First-principles data

Task: estimate the HSE06 hybrid DFT result for tetragonal Cs2ZnSnTe4 [I-42m, no. 121].
Answer: calculated band gap Eg 1.54 eV

Q: What does r2SCANh give for orthorhombic BaWON2 [Pna2_1, no. 33]?
A: The calculated band gap Eg is 1.94 eV.

Q: What does HSE06 hybrid DFT give for orthorhombic Ba3Al2Sb4 [Pnma, no. 62]?
A: The calculated band gap Eg is 1.08 eV.

Q: What does G0W0 with spin-orbit coupling give for tetragonal KSbO(OH)4 [P4/m, no. 83]?
A: The calculated band gap Eg is 5.31 eV.

Task: estimate the HSE06 hybrid DFT result for orthorhombic AcZnAsO [Cmcm, no. 63].
Answer: calculated band gap Eg 0.11 eV

Q: What does HSE06 hybrid DFT give for trigonal Mg3Nb6O11 [P-3m1, no. 164]?
A: The calculated band gap Eg is 1.22 eV.

Q: What does r2SCAN meta-GGA give for cubic Sr4Ga10Ge13 [I-43m, no. 217]?
A: The calculated band gap Eg is 0.00 eV.

Q: What does HSE06 hybrid DFT give for tetragonal InAsS4 [I-4, no. 82]?
A: The calculated band gap Eg is 2.93 eV.

Q: What does r2SCAN meta-GGA give for ScZr4Os5 [R-3m]?
A: The calculated band gap Eg is 0.00 eV.

Task: estimate the r2SCAN meta-GGA result for monoclinic Pd7Te3 [C2/m, no. 12].
Answer: calculated band gap Eg 0.00 eV

Task: estimate the HSE06 hybrid DFT result for rhombohedral Na4CdP2 [R-3m, no. 166].
Answer: calculated band gap Eg 1.46 eV

Task: estimate the an optimally tuned hybrid result for rhombohedral BSO4F [R3, no. 146].
Answer: calculated band gap Eg 11.73 eV